Relaxed structures from a DFT study of O3 adsorbed on bare Au(111)

They can include metastable forms and reference structures, such as a clean host or a free molecule. Learned potentials proposed many of the starting structures, and made any amorphous part.

A slab (Au64O3), relaxed in r2SCAN+rVV10 with the first 32 atoms held:
67
Lattice="11.5975 0 0 -5.7987 10.0437 0 0 0 24" pbc="T T F"
Au 0 1.674 5
Au 2.899 1.674 5
Au 5.799 1.674 5
Au 8.698 1.674 5
Au -1.45 4.185 5
Au 1.45 4.185 5
Au 4.349 4.185 5
Au 7.248 4.185 5
Au -2.899 6.696 5
Au 0 6.696 5
Au 2.899 6.696 5
Au 5.799 6.696 5
Au -4.349 9.207 5
Au -1.45 9.207 5
Au 1.45 9.207 5
Au 4.349 9.207 5
Au 1.45 0.837 7.367
Au 4.349 0.837 7.367
Au 7.248 0.837 7.367
Au 10.148 0.837 7.367
Au 0 3.348 7.367
Au 2.899 3.348 7.367
Au 5.799 3.348 7.367
Au 8.698 3.348 7.367
Au -1.45 5.859 7.367
Au 1.45 5.859 7.367
Au 4.349 5.859 7.367
Au 7.248 5.859 7.367
Au -2.899 8.37 7.367
Au 0 8.37 7.367
Au 2.899 8.37 7.367
Au 5.799 8.37 7.367
Au 2.854 0.041 9.726
Au 5.749 0.03 9.707
Au 8.651 0.032 9.716
Au 11.558 0.033 9.717
Au 7.198 2.543 9.704
Au 10.095 2.544 9.705
Au -0.034 5.037 9.737
Au 5.729 5.038 9.736
Au 8.647 5.054 9.7
Au -1.5 7.554 9.702
Au 1.393 7.565 9.702
Au 4.311 7.567 9.707
Au 7.207 7.556 9.702
Au 4.274 2.546 9.751
Au 1.406 2.55 9.756
Au 2.846 5.051 9.76
Au 2.829 6.838 12.05
Au 2.864 1.568 12.078
Au -0.13 1.713 12.066
Au 5.755 1.718 12.073
Au 8.61 1.727 12.119
Au -1.567 4.235 12.108
Au 7.213 4.238 12.104
Au 1.258 4.293 12.112
Au 4.387 4.297 12.111
Au -2.972 6.738 12.109
Au -0.081 6.779 12.11
Au 5.741 6.78 12.098
Au -4.448 9.203 12.089
Au -1.487 9.194 12.097
Au 1.379 9.282 12.114
Au 4.269 9.284 12.112
O 2.824 4.291 13.816
O 2.17 2.14 14.082
O 2.868 3.148 14.615

A slab (Au64O3), relaxed in r2SCAN+rVV10 with the first 32 atoms held:
67
Lattice="11.5975 0 0 -5.7987 10.0437 0 0 0 24" pbc="T T F"
Au 0 1.674 5
Au 2.899 1.674 5
Au 5.799 1.674 5
Au 8.698 1.674 5
Au -1.45 4.185 5
Au 1.45 4.185 5
Au 4.349 4.185 5
Au 7.248 4.185 5
Au -2.899 6.696 5
Au 0 6.696 5
Au 2.899 6.696 5
Au 5.799 6.696 5
Au -4.349 9.207 5
Au -1.45 9.207 5
Au 1.45 9.207 5
Au 4.349 9.207 5
Au 1.45 0.837 7.367
Au 4.349 0.837 7.367
Au 7.248 0.837 7.367
Au 10.148 0.837 7.367
Au 0 3.348 7.367
Au 2.899 3.348 7.367
Au 5.799 3.348 7.367
Au 8.698 3.348 7.367
Au -1.45 5.859 7.367
Au 1.45 5.859 7.367
Au 4.349 5.859 7.367
Au 7.248 5.859 7.367
Au -2.899 8.37 7.367
Au 0 8.37 7.367
Au 2.899 8.37 7.367
Au 5.799 8.37 7.367
Au 2.855 0.036 9.696
Au 5.776 0.012 9.732
Au 8.654 0.025 9.736
Au 11.561 0.029 9.707
Au 1.41 2.544 9.713
Au 4.311 2.529 9.705
Au 7.21 2.539 9.716
Au 10.111 2.528 9.707
Au 8.655 5.044 9.714
Au -0.04 5.055 9.731
Au 2.855 5.052 9.739
Au 5.762 5.051 9.714
Au -1.469 7.56 9.72
Au 4.305 7.554 9.725
Au 7.215 7.57 9.701
Au 1.419 7.558 9.769
Au -1.545 9.277 12.047
Au -0.038 1.71 12.118
Au 2.857 1.717 12.111
Au 5.749 1.704 12.1
Au 8.653 1.735 12.108
Au -1.534 4.162 12.092
Au 1.405 4.158 12.095
Au 4.342 4.185 12.079
Au 7.202 4.208 12.114
Au -0.118 6.589 12.07
Au -2.957 6.734 12.085
Au 5.846 6.727 12.103
Au 3.042 6.788 12.066
Au -4.389 9.258 12.111
Au 1.477 9.312 12.116
Au 4.37 9.302 12.107
O 0.604 7.853 13.79
O 2.214 6.256 14.024
O 1.509 7.226 14.637

A slab (Au64O3), relaxed in r2SCAN+rVV10 with the first 32 atoms held:
67
Lattice="11.5975 0 0 -5.7987 10.0437 0 0 0 24" pbc="T T F"
Au 0 1.674 5
Au 2.899 1.674 5
Au 5.799 1.674 5
Au 8.698 1.674 5
Au -1.45 4.185 5
Au 1.45 4.185 5
Au 4.349 4.185 5
Au 7.248 4.185 5
Au -2.899 6.696 5
Au 0 6.696 5
Au 2.899 6.696 5
Au 5.799 6.696 5
Au -4.349 9.207 5
Au -1.45 9.207 5
Au 1.45 9.207 5
Au 4.349 9.207 5
Au 1.45 0.837 7.367
Au 4.349 0.837 7.367
Au 7.248 0.837 7.367
Au 10.148 0.837 7.367
Au 0 3.348 7.367
Au 2.899 3.348 7.367
Au 5.799 3.348 7.367
Au 8.698 3.348 7.367
Au -1.45 5.859 7.367
Au 1.45 5.859 7.367
Au 4.349 5.859 7.367
Au 7.248 5.859 7.367
Au -2.899 8.37 7.367
Au 0 8.37 7.367
Au 2.899 8.37 7.367
Au 5.799 8.37 7.367
Au 5.73 0.017 9.736
Au 8.648 0.033 9.7
Au 11.565 0.016 9.736
Au 1.394 2.545 9.701
Au 4.313 2.547 9.707
Au 7.208 2.535 9.702
Au 10.099 2.533 9.701
Au -0.048 5.053 9.707
Au 2.854 5.055 9.716
Au 5.76 5.057 9.717
Au 8.654 5.064 9.726
Au -1.523 7.569 9.75
Au 1.4 7.566 9.704
Au 4.298 7.567 9.705
Au 2.848 0.03 9.76
Au 7.206 7.573 9.757
Au 2.831 1.819 12.049
Au 8.628 1.718 12.109
Au -0.079 1.759 12.11
Au 5.742 1.76 12.098
Au -1.485 4.174 12.097
Au 7.152 4.183 12.089
Au 1.381 4.262 12.114
Au 4.271 4.264 12.112
Au -2.931 6.591 12.076
Au -0.042 6.742 12.074
Au 5.671 6.737 12.066
Au 2.813 6.752 12.119
Au -4.54 9.317 12.11
Au -1.412 9.32 12.112
Au 1.415 9.262 12.104
Au 4.232 9.259 12.107
O -2.98 9.314 13.817
O -3.635 7.162 14.077
O -2.939 8.169 14.613

A slab (Au64O3), relaxed in rev-vdW-DF2 with the first 32 atoms held:
67
Lattice="11.688 0 0 -5.844 10.1221 0 0 0 24.1872" pbc="T T F"
Au 0 1.687 5.039
Au 2.922 1.687 5.039
Au 5.844 1.687 5.039
Au 8.766 1.687 5.039
Au -1.461 4.218 5.039
Au 1.461 4.218 5.039
Au 4.383 4.218 5.039
Au 7.305 4.218 5.039
Au -2.922 6.748 5.039
Au 0 6.748 5.039
Au 2.922 6.748 5.039
Au 5.844 6.748 5.039
Au -4.383 9.279 5.039
Au -1.461 9.279 5.039
Au 1.461 9.279 5.039
Au 4.383 9.279 5.039
Au 1.461 0.844 7.424
Au 4.383 0.844 7.424
Au 7.304 0.844 7.424
Au 10.227 0.844 7.424
Au 0 3.374 7.424
Au 2.922 3.374 7.424
Au 5.844 3.374 7.424
Au 8.766 3.374 7.424
Au -1.461 5.905 7.424
Au 1.461 5.905 7.424
Au 4.383 5.905 7.424
Au 7.304 5.905 7.424
Au -2.922 8.435 7.424
Au 0 8.435 7.424
Au 2.922 8.435 7.424
Au 5.844 8.435 7.424
Au 2.875 0.035 9.771
Au 5.819 0.016 9.803
Au 8.724 0.028 9.807
Au 11.648 0.027 9.783
Au 4.344 2.55 9.78
Au 1.421 2.561 9.785
Au 7.267 2.561 9.792
Au 10.191 2.551 9.784
Au -0.039 5.097 9.808
Au 2.88 5.093 9.812
Au 5.808 5.09 9.789
Au 8.725 5.084 9.79
Au -1.481 7.618 9.798
Au 1.43 7.618 9.838
Au 4.336 7.612 9.803
Au 7.27 7.627 9.778
Au -1.555 9.347 12.137
Au -0.042 1.722 12.207
Au 2.876 1.728 12.199
Au 5.793 1.722 12.191
Au 8.722 1.75 12.2
Au -1.539 4.206 12.188
Au 1.419 4.195 12.18
Au 4.374 4.22 12.171
Au 7.26 4.245 12.205
Au -0.099 6.657 12.173
Au -2.976 6.787 12.178
Au 3.033 6.827 12.165
Au 5.878 6.78 12.194
Au -4.428 9.327 12.199
Au 1.476 9.385 12.197
Au 4.391 9.365 12.196
O 0.616 7.93 13.941
O 2.292 6.375 14.217
O 1.545 7.334 14.802

A slab (Au64O3), relaxed in vdW-DF2 with the first 32 atoms held:
67
Lattice="12.3119 0 0 -6.1559 10.6624 0 0 0 25.4784" pbc="T T F"
Au 0 1.777 5.308
Au 3.078 1.777 5.308
Au 6.156 1.777 5.308
Au 9.234 1.777 5.308
Au -1.539 4.443 5.308
Au 1.539 4.443 5.308
Au 4.617 4.443 5.308
Au 7.694 4.443 5.308
Au -3.078 7.109 5.308
Au 0 7.109 5.308
Au 3.078 7.109 5.308
Au 6.156 7.109 5.308
Au -4.617 9.774 5.308
Au -1.539 9.774 5.308
Au 1.539 9.774 5.308
Au 4.617 9.774 5.308
Au 1.539 0.889 7.821
Au 4.617 0.889 7.821
Au 7.694 0.889 7.821
Au 10.773 0.889 7.821
Au 0 3.554 7.821
Au 3.078 3.554 7.821
Au 6.156 3.554 7.821
Au 9.234 3.554 7.821
Au -1.539 6.22 7.821
Au 1.539 6.22 7.821
Au 4.617 6.22 7.821
Au 7.694 6.22 7.821
Au -3.078 8.886 7.821
Au 0 8.886 7.821
Au 3.078 8.886 7.821
Au 6.156 8.886 7.821
Au -0.017 0.032 10.309
Au 3.03 0.051 10.26
Au 10.746 2.646 10.284
Au 1.518 2.705 10.302
Au 4.582 2.666 10.277
Au 7.649 2.683 10.287
Au -0.023 5.337 10.318
Au 6.123 5.362 10.301
Au 9.193 5.358 10.296
Au -1.469 8.021 10.341
Au 4.623 8.019 10.292
Au -4.608 8.052 10.281
Au 3.045 10.656 10.338
Au 3.027 5.386 10.393
Au 0.015 10.626 10.358
Au 1.551 7.996 10.483
Au 9.157 1.848 12.846
Au -1.695 4.327 12.802
Au 4.648 4.403 12.813
Au -3.024 7.209 12.806
Au 3.587 7.324 12.831
Au -1.717 9.92 12.769
Au 0.005 1.848 12.934
Au 6.093 1.76 12.852
Au 1.568 4.315 12.893
Au 7.626 4.418 12.863
Au -0.138 6.71 12.868
Au 6.44 7.119 12.899
Au -4.66 9.859 12.943
Au 1.702 9.94 12.922
Au 4.727 10.006 12.917
Au 3.061 1.827 12.95
O 0.71 8.28 14.313
O 2.438 6.687 14.693
O 1.666 7.66 15.283
